LaRh6Ge4 (P-6m2), r2SCAN structure by r2SCAN + Boltzmann transport with a constant relaxation time (remark: this method missed its lab check on Hall coefficients for a constant mean free path) -> 295 K ordinary Hall coeff. (low field, B along a, − for electrons, + for holes) 3.86 ×10⁻¹⁰ m³/C, low-field ordinary R_H (295 K, H ∥ c) -12.6 ×10⁻¹⁰ m³/C, low-field ordinary Hall constant at 295 K, averaged over field directions (positive if hole-like) -1.64 ×10⁻¹⁰ m³/C
GaPtCa (Pnma), at the r2SCAN equilibrium geometry, lattice constants ordered b < a < c by LAK + Boltzmann transport with a constant relaxation time (remark: the same calculation in r2SCAN missed its lab check on Hall coefficients for a constant mean free path; the mean Hall coefficient's sign depends on the scattering that is assumed; so anisotropic that a polycrystal's value can lie far from the mean) -> 295 K ordinary Hall coeff. (low field, B along a, − for electrons, + for holes) 1.92 ×10⁻¹⁰ m³/C, ordinary low-field Hall coefficient R_H for B ∥ b at 295 K (negative for electrons) -0.352 ×10⁻¹⁰ m³/C, low-field ordinary R_H (295 K, H ∥ c) 0.935 ×10⁻¹⁰ m³/C, low-field ordinary Hall constant at 295 K, averaged over field directions (positive if hole-like) 0.833 ×10⁻¹⁰ m³/C
Rh2CaB2 (Fddd), r2SCAN-relaxed structure, a < b < c by PBEsol + Boltzmann transport with a constant mean free path (remark: the same calculation in r2SCAN missed its lab check) -> 295 K ordinary Hall coeff. (low field, B along a, − for electrons, + for holes) 20.2 ×10⁻¹⁰ m³/C, ordinary low-field Hall coefficient R_H for B ∥ b at 295 K (negative for electrons) 4.88 ×10⁻¹⁰ m³/C, low-field ordinary R_H (295 K, H ∥ c) -4.38 ×10⁻¹⁰ m³/C, low-field ordinary Hall constant at 295 K, averaged over field directions (positive if hole-like) 6.91 ×10⁻¹⁰ m³/C
Ni3Hf2Si4 (Cmce), geometry optimized at the r²SCAN level, axis convention a < c < b by r2SCAN + Boltzmann transport with a constant mean free path (remark: this method missed its lab check; a component's sign depends on the scattering that is assumed; so anisotropic that a polycrystal's value can lie far from the mean) -> 295 K ordinary Hall coeff. (low field, B along a, − for electrons, + for holes) 8.21 ×10⁻¹⁰ m³/C, ordinary low-field Hall coefficient R_H for B ∥ b at 295 K (negative for electrons) 2.20 ×10⁻¹⁰ m³/C, low-field ordinary R_H (295 K, H ∥ c) -1.51 ×10⁻¹⁰ m³/C, low-field ordinary Hall constant at 295 K, averaged over field directions (positive if hole-like) 2.97 ×10⁻¹⁰ m³/C
CuYSi (P6_3/mmc), r²SCAN geometry by LAK + Boltzmann transport with a constant relaxation time (remark: the same calculation in r2SCAN missed its lab check on Hall coefficients for a constant mean free path; the mean Hall coefficient's sign depends on the scattering that is assumed) -> 295 K ordinary Hall coeff. (low field, B along a, − for electrons, + for holes) 13.2 ×10⁻¹⁰ m³/C, low-field ordinary R_H (295 K, H ∥ c) 21.6 ×10⁻¹⁰ m³/C, low-field ordinary Hall constant at 295 K, averaged over field directions (positive if hole-like) 16.0 ×10⁻¹⁰ m³/C
full-Heusler Ni2HfSn (Fm-3m), r2SCAN structure by LAK + Boltzmann transport with a constant relaxation time (remark: the same calculation in r2SCAN missed its lab check on Hall coefficients for a constant mean free path) -> ordinary Hall effect (OHE) coefficient at 295 K (weak field, negative for electrons) 2.22 ×10⁻¹⁰ m³/C
PdLaO3 (Pnma), after r2SCAN structural relaxation, unit cell with c < a < b by PBEsol + Boltzmann transport with a constant mean free path (remark: the same calculation in r2SCAN missed its lab check; the mean Hall coefficient's sign depends on the scattering that is assumed; so anisotropic that a polycrystal's value can lie far from the mean) -> 295 K ordinary Hall coeff. (low field, B along a, − for electrons, + for holes) -2.49 ×10⁻¹⁰ m³/C, ordinary low-field Hall coefficient R_H for B ∥ b at 295 K (negative for electrons) 2.07 ×10⁻¹⁰ m³/C, low-field ordinary R_H (295 K, H ∥ c) -2.26 ×10⁻¹⁰ m³/C, low-field ordinary Hall constant at 295 K, averaged over field directions (positive if hole-like) -0.895 ×10⁻¹⁰ m³/C
In2Li3 (R-3m), r²SCAN geometry by r2SCAN + Boltzmann transport with a constant mean free path (remark: this method missed its lab check) -> 295 K ordinary Hall coeff. (low field, B along a, − for electrons, + for holes) 2.57 ×10⁻¹⁰ m³/C, low-field ordinary R_H (295 K, H ∥ c) 5.60 ×10⁻¹⁰ m³/C, low-field ordinary Hall constant at 295 K, averaged over field directions (positive if hole-like) 3.58 ×10⁻¹⁰ m³/C
polarite (BiPbPd2), at the r2SCAN equilibrium geometry, lattice constants ordered b < a < c by PBEsol + Boltzmann transport with a constant mean free path (remark: the same calculation in r2SCAN missed its lab check; a component's sign depends on the scattering that is assumed) -> 295 K ordinary Hall coeff. (low field, B along a, − for electrons, + for holes) -1.17 ×10⁻¹⁰ m³/C, ordinary low-field Hall coefficient R_H for B ∥ b at 295 K (negative for electrons) -0.680 ×10⁻¹⁰ m³/C, low-field ordinary R_H (295 K, H ∥ c) 1.49 ×10⁻¹⁰ m³/C, low-field ordinary Hall constant at 295 K, averaged over field directions (positive if hole-like) -0.121 ×10⁻¹⁰ m³/C
GaAuZr (P-6m2), r²SCAN geometry by r2SCAN + Boltzmann transport with a constant relaxation time (remark: this method missed its lab check on Hall coefficients for a constant mean free path; the mean Hall coefficient's sign depends on the scattering that is assumed) -> 295 K ordinary Hall coeff. (low field, B along a, − for electrons, + for holes) 18.8 ×10⁻¹⁰ m³/C, low-field ordinary R_H (295 K, H ∥ c) 45.0 ×10⁻¹⁰ m³/C, low-field ordinary Hall constant at 295 K, averaged over field directions (positive if hole-like) 27.5 ×10⁻¹⁰ m³/C
Ni3Te2 (P2_1/m), at the r2SCAN equilibrium geometry, lattice constants ordered b < a < c by LAK + Boltzmann transport with a constant relaxation time (remark: the same calculation in r2SCAN missed its lab check on Hall coefficients for a constant mean free path; a component's sign depends on the scattering that is assumed) -> low-field ordinary Hall constant at 295 K, averaged over field directions (positive if hole-like) 1.88 ×10⁻¹⁰ m³/C
SnRhLa (P-62m), r²SCAN geometry by HSE06 + Boltzmann transport with a constant relaxation time (remark: the same calculation in r2SCAN missed its lab check on Hall coefficients for a constant mean free path) -> 295 K ordinary Hall coeff. (low field, B along a, − for electrons, + for holes) -2.23 ×10⁻¹⁰ m³/C, low-field ordinary R_H (295 K, H ∥ c) 7.66 ×10⁻¹⁰ m³/C, low-field ordinary Hall constant at 295 K, averaged over field directions (positive if hole-like) 1.07 ×10⁻¹⁰ m³/C